## Na2InAlSe4 (I-42m)
r²SCAN results
binding energy of a hydrogen-like donor: 18.7 meV
orbital radius of a hydrogen-like donor: 25.8 Å
static permittivity that screens a point charge: 14.9

## SrLuCuS3 (Cmcm)
r²SCAN results
binding energy of a hydrogen-like donor: 53.4 meV
orbital radius of a hydrogen-like donor: 9.4 Å
static permittivity that screens a point charge: 14.4

## CsRb3InHf2ZrSbO12 (P3m1)
r²SCAN results
binding energy of a hydrogen-like donor: 46.3 meV
orbital radius of a hydrogen-like donor: 9.9 Å
static permittivity that screens a point charge: 15.2

## cubic In2Ge2O7
r²SCAN results
binding energy of a hydrogen-like donor: 9.7 meV
orbital radius of a hydrogen-like donor: 37.6 Å
static permittivity that screens a point charge: 19.8

## MgZnS2 (P3m1)
r²SCAN results
binding energy of a hydrogen-like donor: 16.8 meV
orbital radius of a hydrogen-like donor: 30.0 Å
static permittivity that screens a point charge: 14.3

## Ca4Ga7AlO16 (Pm)
r²SCAN results
binding energy of a hydrogen-like donor: 30.25 meV
orbital radius of a hydrogen-like donor: 16.9 Å
static permittivity that screens a point charge: 14.0

## Ca8Ga15AlO32 (Pm)
r²SCAN results
binding energy of a hydrogen-like donor: 28.36 meV
orbital radius of a hydrogen-like donor: 17.7 Å
static permittivity that screens a point charge: 14.2

## LiCuSc2Se4 (Pm)
r2SCAN+rVV10 results
binding energy of a hydrogen-like donor: 49.0 meV
orbital radius of a hydrogen-like donor: 9.3 Å
static permittivity that screens a point charge: 15.8